DFT results

Crystal; Case; Theory; Sphere-integrated magnetic moment on the Ti after 8.05 fs [Bohr magnetons]; Sphere-integrated magnetic moment on the Ti after 16.75 fs [Bohr magnetons]; Sphere-integrated magnetic moment on the Ti after 24.8 fs [Bohr magnetons]; Sphere-integrated magnetic moment on the Ti after 36.21 fs [Bohr magnetons]; Sphere-integrated magnetic moment on the Ti after 50.79 fs [Bohr magnetons]; Sphere-integrated magnetic moment on the Ti after 67.63 fs [Bohr magnetons]
initially clean TiN(100) in which N is replaced by 2 O, 11.2 per square nanometre; recoil ejection of Ti from the surface, 0.71 nm² slab at 0 K, Ti launched at 11.6 eV along the outward normal from 0.44 Å below the top atom, 5 bonds to substrate O, single run; r2SCAN molecular dynamics; 0.74; 1.20; 1.60; 1.89; 2.10; 2.22